First-principles data

At the r2SCAN level, the (110) facet of CoNi8Tl7Na8F48 [P312] shows a surface energy of 0.76 J/m².

At the r2SCAN+rVV10 level, the (110) facet of Ga2BaSiSe6 [P1] shows a surface energy of 0.52 J/m².

According to r2SCAN, the (112) facet of CePd2Si2 (cerium palladium silicide) [I4/mmm] has a surface energy of 1.34 J/m².

According to r2SCAN, the (101) facet of intermetallic CaSmGa [Pnma] has a surface energy of 0.91 J/m².

At the r2SCAN level, the (11-24) surface of theta-Ni2Si [P63/mmc] (no spin) shows a surface energy of 2.00 J/m².

According to r2SCAN, the (001) facet of Ni15Zn4Ge (nickel zinc germanide) [P4/mmm] has a surface energy of 2.08 J/m².

At the r2SCAN level, the (02-3) surface of Mn3Fe9Co [P1] shows a surface energy of 2.45 J/m².

At the r2SCAN level, the (01-12) facet of intermetallic MnCo2Ga4 [R-3m] shows a surface energy of 1.54 J/m².

According to r2SCAN, the (211) surface of GaRuO4 [I41md] (remark: may be polar) has a surface energy of 1.35 J/m².

According to r2SCAN, the (111) facet of inverse perovskite InLa3O has a surface energy of 1.00 J/m².

At the r2SCAN level, the (001) facet of CdTi2O5 (cadmium titanium oxide) [Cmcm] shows a surface energy of 0.72 J/m².

At the r2SCAN level, the (110) surface of orthorhombic BeSiN2 [Pna21] shows a surface energy of 2.44 J/m².

According to r2SCAN, the (20-1) facet of Ti2FeSi2 (titanium iron silicide) [C2/m] has a surface energy of 1.68 J/m².

At the r2SCAN+rVV10 level, the (100) facet of intermetallic La3Nd2Sn4 [P21/c] shows a surface energy of 0.96 J/m².

At the r2SCAN level, the (10-12) facet of Mn3Fe2Ge3 (manganese iron germanide) [P63/mcm] shows a surface energy of 1.31 J/m².

At the r2SCAN level, the (110) facet of D022 Ni3W (NSP calculation) shows a surface energy of 3.05 J/m².